Computed values

S at an interstitial site in MoN (Pnma, No. 62) (another low site, S takes a site of N and pushes that atom out, S next to 6 Mo and 7 N, host N displaced off the lattice sites, 0.08 Å from the nearest ideal N site) was studied in DFT (r2SCAN) (remark: rough, from a coarse k-mesh), where its relaxation volume equals 20.1 Å³.

HCHO on the Al/Ru-terminated (110) surface of RuAl was studied in detailed balance with unit sticking on rev-vdW-DF2 (remark: this method missed its lab check on binding energies), where its log10 of the desorption rate constant in s⁻¹ (200 °C) equals -0.7, its log10 of the desorption rate constant in s⁻¹ (300 °C) equals 2.4 and its log10 of the desorption rate constant in s⁻¹ (400 °C) equals 4.6.